Calculated properties

BaSrMgTaO6 (space group F-43m, cubic) | r2SCAN | C11: 227 GPa | C12: 84.9 GPa | C44: 72.4 GPa
Li2Sr5Cl12 (space group C2/m, monoclinic) | r²SCAN+rVV10 | effective hole mass parallel to b: 0.72 mₑ | hole effective mass at 3° from the c axis: 22 mₑ
Zr2Ru6B (space group Fm-3m) | r2SCAN | C11: 357 GPa | C12: 197 GPa | C44: 127 GPa
CsPbTmBr6 (space group P312, trigonal) | r²SCAN+rVV10 | minimum Tm–Br interatomic distance: 2.76 Å | minimum Pb–Br interatomic distance: 3.01 Å | minimum Cs–Br interatomic distance: 3.55 Å
AuP10 (space group P-1, triclinic) | r²SCAN+rVV10 | mean Au Bader volume: 25.2 Å3 | mean P Bader volume: 20.9 Å3
K2RuO3 (space group P63/m) | r2SCAN | energy above the hull (EAH): 21 meV/atom | cohesive energy (E_coh): 4.17 eV atom⁻¹ | theoretical density: 2.97 g/cm3
Sr2Ni2Ir (space group C2/c, monoclinic) | r2SCAN | main component V_zz of the EFG tensor at Sr: -4.80 ×10²¹ V/m² | Sr quadrupolar asymmetry parameter η_Q: 0.66 | magnitude of the Sr quadrupole coupling constant: 35.4 MHz | highest NQR transition frequency for Sr: 5.68 MHz | main component V_zz of the EFG tensor at Ni: 3.32 ×10²¹ V/m² | Ni quadrupolar asymmetry parameter η_Q: 0.72
MgV2O2F6 (space group P1, triclinic) | r²SCAN+U | Pugh's ductility index (B/G): 1.42 | P-wave velocity V_P: 4.89 km s⁻¹ | transverse wave speed c_T: 2.95 km s⁻¹ | mean sound speed: 3.26 km s⁻¹ | Θ_D: 406 K | minimum lattice contribution to the thermal conductivity: 1.1 W/(m K)
K4MgF6 (space group R-3c, rhombohedral) | r2SCAN | formation energy from the elements: -3.20 eV atom⁻¹
MgSc2F8 (space group C2/m) | r2SCAN | C11: 250 GPa | C12: 48.4 GPa | C13: 81.6 GPa | C22: 211 GPa | C23: 35.1 GPa | C33: 83.7 GPa
Ti4Co5Ni (space group P4/mmm, tetragonal) | r2SCAN | C11: 265 GPa | C12: 123 GPa | C13: 107 GPa | C33: 287 GPa | C44: 99.3 GPa | C66: 113 GPa
Mg3NiPd12 (space group P4/mmm) | r2SCAN | formation energy from the elements: -0.34 eV atom⁻¹